{"compound": "sanmartinite (ZnWO₄)", "method": "HSE06", "theoretical least direct gap [eV]": 4.43}
{"compound": "ZrCuBi", "space_group": "P6₃/mmc", "method": "r2SCAN+rVV10", "volume [Å³/atom]": 19.8}
{"compound": "K₃NbO₄", "space_group": "Pmn2₁", "method": "GW (G₀W₀@r2SCAN)", "theoretical band gap [eV]": 6.29}
{"compound": "Sr₂PtH₆", "space_group": "Fm3̄m", "method": "PBEsol", "resistivity at 300 K [μΩ cm]": 110.3}
{"compound": "CuPaCl₆", "space_group": "R3", "method": "r²SCAN", "volume [Å³/atom]": 27.0}
{"compound": "SeBr₂", "space_group": "Pbcn", "method": "r2SCAN+rVV10", "magnetic moment [μB/atom]": 0.00}
{"compound": "Cd₂ZnO₃", "space_group": "Cmc2₁", "method": "r²SCAN", "theoretical Kane energy of the transition across the least direct gap [eV]": 2.83, "theoretical height of the onset of absorption above the band gap [eV]": 0.08}
{"compound": "AlWO₄", "space_group": "C2/m", "method": "r2SCAN, of the electrons alone, at long wavelengths", "refractive index": 2.298, "birefringence": 0.577}
{"compound": "Li₃Be₂I₇", "space_group": "C2/m", "method": "r²SCAN", "volume [Å³/atom]": 33.9}
{"compound": "Rb₅TaCu₂P₄", "space_group": "P1̄", "method": "r²SCAN", "theoretical band gap [eV]": 1.00}
{"compound": "monoclinic Li₃InCl₆", "method": "r2SCAN+rVV10", "formation energy [eV/atom]": -1.84}
{"compound": "Na₂GeBr₄", "space_group": "Fmm2", "method": "r2SCAN+rVV10", "hydrostatic piezoelectric coefficient [pC/N]": 10.0, "least principal strain coefficient in a field along the polar axis [pC/N]": 0.2, "largest piezoelectric shear coefficient [pC/N]": 15.9, "largest coupling of a shear thickness vibration [%]": 5.6}
{"compound": "LaAu₂Al₂", "space_group": "P4/nmm", "method": "r²SCAN", "theoretical band gap [eV]": 0.00}
{"compound": "NaPa₃O₈", "space_group": "R3̄m", "method": "optB86b-vdW", "formation energy [eV/atom]": -3.51}
{"compound": "NaTlCl4", "space_group": "I41/a", "method": "r²SCAN", "volume [Å³/atom]": 26.8}
{"compound": "CuHgAlCl₆", "space_group": "C2", "method": "HSE06", "theoretical band gap [eV]": 3.78}
{"compound": "Ba2AuBO3", "space_group": "P-3m1", "method": "r2SCAN+rVV10", "density [g/cm³]": 6.14, "energy above competing phases [meV/atom]": 81, "cohesive energy [eV/atom]": 5.80}
{"compound": "La4BC5", "space_group": "P4/mmm", "method": "r²SCAN", "magnetic moment [μB/atom]": 0.00}
{"compound": "AcAu", "space_group": "Pm3̄m", "method": "r²SCAN", "density [g/cm³]": 11.88, "energy above competing phases [meV/atom]": 59, "cohesive energy [eV/atom]": 4.31, "states at Fermi level [per eV per atom]": 0.53}
{"compound": "LuScS₂", "space_group": "P4/mmm", "method": "r²SCAN", "volume [Å³/atom]": 18.6}
{"compound": "Mg₃Hg₂Sn", "space_group": "Pmma", "system": "wavelength: 250, thickness: 10", "method": "PBEsol, for the best-conducting or the mean polarisation", "energy of the lowest plasmon for the best-conducting or the mean polarisation [eV]": 11.20}
{"compound": "LiSrSb", "space_group": "Pnma", "method": "optB86b-vdW", "theoretical band gap [eV]": 0.70}
{"compound": "vacancy-ordered double perovskite Rb₂HfBr₆", "method": "r2SCAN+rVV10", "electron effective mass [m_e]": 1.64}
{"compound": "phenacite-type Ge₃N₄", "method": "r2SCAN, averaged at 300 K", "mean hole mass [mₑ]": 3.09}
{"compound": "RbGeBr3", "space_group": "R3c", "method": "r2SCAN+rVV10", "remark": "without LO-TO splitting", "highest zone-center phonon [cm-1]": 203}
{"compound": "Li₂HgOBr₂", "space_group": "Cmc2₁", "method": "r2SCAN+rVV10, for one domain at 0 K", "size of the longitudinal piezoelectric coefficient d along c [pC/N]": 15.8}
{"compound": "AlReO₅", "space_group": "Cc", "method": "r²SCAN", "volume [Å³/atom]": 13.4}
{"compound": "Ra₂SrHf₃O₉", "space_group": "Fmmm", "method": "r²SCAN", "bulk modulus [GPa]": 164, "shear modulus [GPa]": 104, "Young's modulus [GPa]": 257}
{"compound": "BaYNi4P4", "space_group": "P4/mmm", "method": "r²SCAN", "share of sunlight that a flat surface absorbs [%]": 46, "plasmonic quality −ε1/ε2 at 800 nm": 0.74, "reflectance at 800 nm [%]": 61, "transmittance of daylight through a film 10 nm thick [%]": 40, "contrast of the reflectance between polarisations at 800 nm [points]": 11}
{"compound": "Ca₃Rh₃SiAs₂", "space_group": "P6̄2m", "method": "r²SCAN", "theoretical band gap [eV]": 0.00}
{"compound": "K₂BaSnS₄", "space_group": "Cm", "method": "r2SCAN+rVV10", "magnetic moment [μB/atom]": 0.00}
{"compound": "CaSn₄", "space_group": "Cmmm", "method": "r²SCAN", "share of sunlight that a flat surface absorbs [%]": 17, "plasmonic quality −ε1/ε2 at 532 nm": 1.57, "reflectance at 532 nm [%]": 81, "transmittance of daylight through a film 10 nm thick [%]": 17, "contrast of the reflectance between polarisations at 532 nm [points]": 2, "ratio of the second-greatest to the greatest of the three principal plasma energies": 0.99}